Calculated properties

Compound  Space group  Case  Method  Remark  Result
WS2  -  2D sheet, +0.5% uniaxial strain in its plane, at right angles to a shortest lattice vector  DFT (PBEsol)  -  calculated band gap 1.91 eV
Ta  No. 229  at 4.5 GPa  revPBE  -  density of states within about 0.2 eV of the Fermi level 1.335 states/eV per atom; mean Fermi velocity 5.915 10⁵ m/s
CrTaS4  No. 187  on the lattice of CrTaSe4  DFT (PBE)  -  density of states within about 0.2 eV of the Fermi level 0.658 states/eV per atom; spin polarisation near the Fermi level 42.31 %; largest spin moment on one atom 2.580 μB
MgPbAl4O8  No. 216  -  DFT (PBEsol)  -  Poisson's ratio (Hill average) 0.378; longitudinal speed of sound in a polycrystal 6.696 km/s; transverse speed of sound in a polycrystal 2.970 km/s; elastic Debye temperature 452.5 K
ZrSn3S8  No. 166  -3% uniaxial strain along [0001]  RPBE  -  hole mass (harmonic mean over directions) 0.428 m_e; energy relative to the unstrained cell 4.933 meV/atom; uniaxial stress, positive in tension -2.051 GPa
Hf2Zr2TiN5  R-3m  +1% biaxial strain in the (0001) plane  SevenNet-l3i5 (machine-learned potential)  -  volume 11.7 Å³ per atom
LaBiLu2O6  P-3m1  -  SevenNet-0 (machine-learned potential)  -  elastic constant C44 56.48 GPa
PbSnSeTe  R3m  -  DFT (LDA)  -  volume 28.7 Å³ per atom
CuGaW2O8  No. 3  +1.5% biaxial strain in the (010) plane  PET-OMat-S+D3(BJ) (machine-learned potential)  -  volume 11.2 Å³ per atom
PbMgSeTe  No. 160  -  PET-OMat-S (machine-learned potential)  -  formation energy -0.72 eV per atom
CsCl-type TiRu  -  -  LAK  -  density of states within about 0.2 eV of the Fermi level 0.200 states/eV per atom; mean Fermi velocity 7.085 10⁵ m/s
NiCu  No. 59  +1.5% biaxial strain in the (001) plane  rSCAN  -  magnetic moment 0.19 μB per atom
GaSbSeTe2  No. 44  +1.5% uniaxial strain along [001]  DFT (PBEsol)  -  volume 26.7 Å³ per atom
LiBaTiNbO6  No. 216  -  DFT (PBEsol)  -  volume 12.3 Å³ per atom
TaSbO5  Cmmm  -  HSE06@PBE  -  calculated smallest direct gap 1.896 eV
Nb4BCO2  No. 164  -  SevenNet-0 (machine-learned potential)  without LO-TO splitting  highest zone-center phonon 642 cm⁻¹